Formula, Case, Functional, Remark, Result
"TiN(111), with a full layer of O in the places of the next N, and H on one O in three, carrying the product of O-H* + MoCp2H2 → O-MoH(C5H5)2* + H2", "reaction MoH(C5H5)2* + H2 → MoH2(C5H5)* + CpH, 0.93 nm² cell", RPBE//r²SCAN+rVV10, "not checked against measurements; from a constrained structure, not a true saddle; the precursor's own reaction is doubtful; the reference surface relaxed to a lower form", ΔE‡ (from the adsorbed state) 1.13 eV; ΔETS (vs. separated reactants) 1.19 eV
amorphous HfO₂ with 6.7 OH per 100 Å² of surface, "tetrakis(dimethylamido)hafnium adsorbed on a full inhibitor layer of 1-hexyne (bound by BuCCH + OH* → C6H9* + H2O; 5.0 per nm²), less one molecule per cell,, 1.19 nm² slab cell, gas phase at 10 Pa", transition-state theory on optB88-vdW//r²SCAN+rVV10, not checked against measurements; one patch of a glass that a learned potential made; with estimated vibrations, "log₁₀ of the equilibrium fractional surface coverage of the undissociated molecule at 250 °C, reactions excluded -5.1"
amorphous SiO2 with 4.1 OH per nm², "reaction [C6H5O]* + MoCl5 → Cl* + [C6H5O]MoCl4 at a full inhibitor layer of phenol (bound by phenol + OH* → C6H5O* + H2O; 4.1 per nm²), 1.45 nm² cell, gas at 10 Pa", transition-state theory on rev-vdW-DF2//r²SCAN+rVV10, not checked against measurements; one patch of a glass that a learned potential made; the slab has a lower form; with estimated vibrations, "log₁₀ of the net reaction rate per surface site (s⁻¹) at 250 °C, side reactions ignored -21.8; log₁₀ of the net reaction rate per surface site (s⁻¹) at 400 °C, side reactions ignored -17.1; log₁₀ of the net reaction rate per surface site (s⁻¹) at 550 °C, side reactions ignored -14.0"
bare Cu(111), "reaction Ru(chd)(CO)3 → Ru(chd)(CO)2* + CO* (Ru(chd)(CO)3 = tricarbonyl(1,3-cyclohexadiene)ruthenium) at a full inhibitor layer of butanethiol (bound by BuSH → C4H9S* + ½ H2; 6.1 per nm²), 1.48 nm² cell, gas at 10 Pa", transition-state theory on optB88-vdW//r²SCAN+rVV10, "not checked against measurements; a surface atom is drawn up, over an unknown barrier; from a constrained structure, not a true saddle; with estimated vibrations", "lg(k/s⁻¹) for the reaction starting from the adsorbed state, 250 °C -28.2"
pristine Ru(0001), "reaction Co(CO)3(NO) → Co(CO)2(NO)* + CO* at a full inhibitor layer of (dimethylamino)trimethylsilane (bound by SiMe3(NMe2) → SiC5H14N* + ½ H2; 1.9 per nm²), less one molecule per cell,, lateral cell area: 1.57 nm²", rev-vdW-DF2//r²SCAN+rVV10, not checked against measurements; an unconfirmed saddle, "ΔETS (vs. separated reactants) -3.75 eV; increase in TS energy caused by the inhibitor, relative to the uninhibited surface, each at its best site -0.39 eV"
pristine W(110), "reaction Al(iBu)3 → C12H26Al* + H* (by C-H scission; Al(iBu)3 = triisobutylaluminium) at a full inhibitor layer of butanethiol (bound by BuSH → C4H9S* + ½ H2; 6.1 per nm²), 1.48 nm² slab cell, gas phase at 10 Pa", transition-state theory on r²SCAN+rVV10, "not checked against measurements; from a constrained structure, not a true saddle; with estimated vibrations", "activation energy of the reaction from the adsorbed state, from the local Arrhenius slope at 250 °C 4.60 eV; log10 of the attempt frequency for reaction from the adsorbed state in s⁻¹ at 250 °C 11.8; lg(k/s⁻¹) for the reaction starting from the adsorbed state, 250 °C -32.5; log10 of the reaction probability per impingement at T = 250 °C -47.9"